Calculated properties

Calculations on substitutional Mn on the Si site in beta-silicon nitride (charge -2, spin 5/2, about Cs symmetry, nucleus: N with 3 Si at 1.73 to 1.76 Å, 3.05 Å from the atom with the most spin) with PBEsol on HSE06 geometries yield an isotropic ¹⁴N hyperfine coupling a of 0.82 MHz, an axial ¹⁴N hyperfine coupling b (A∥ = a + 2b) of 0.33 MHz, a quadrupole coupling eQVzz/h of ¹⁴N of -2.26 MHz and a net spin on the atom (in its Voronoi cell) of 0.023 electrons.

With r2SCAN on HSE06 geometries, we obtain for N on O's site next to interstitial Cu in α-quartz SiO2 (P3221) (charge -1, spin 1/2, about C1 symmetry, nucleus: N with 2 Si at 1.64 Å and 1 Cu at 1.90 Å, part of the defect, 1.9 Å from the atom with the most spin) (remark: this charge is never the stable one; in a test radical the isotropic part was over 25% off the all-electron value) an isotropic ¹⁴N hyperfine coupling a of 15.5 MHz and an axial ¹⁴N hyperfine coupling b (A∥ = a + 2b) of 2.03 MHz.

Calculations on the N interstitial neighboring the N interstitial in 4H-silicon carbide (4H polytype, charge +1, spin 1/2, about C1 symmetry, nucleus: N with 2 C at 1.42 to 1.43 Å and 1 Si at 1.67 Å, part of the defect and with the most spin) with r2SCAN on HSE06 geometries (remark: this charge is never the stable one; in a test radical the isotropic part was over 25% off the all-electron value) yield an isotropic ¹⁴N hyperfine coupling a of 14.6 MHz and an axial ¹⁴N hyperfine coupling b (A∥ = a + 2b) of 12.2 MHz.

With DD-PBE0 on HSE06 geometries, we obtain for a vacancy of Al next to interstitial H in wurtzite AlN (P63mc) (charge -1, spin 1/2, about Cs symmetry, nucleus: N with 4 Al at 1.89 to 1.90 Å, 2.88 Å from the atom with the most spin) an isotropic ¹⁴N hyperfine coupling a of 3.83 MHz, an axial ¹⁴N hyperfine coupling b (A∥ = a + 2b) of 2.21 MHz and a net spin on the atom (in its Voronoi cell) of 0.037 electrons.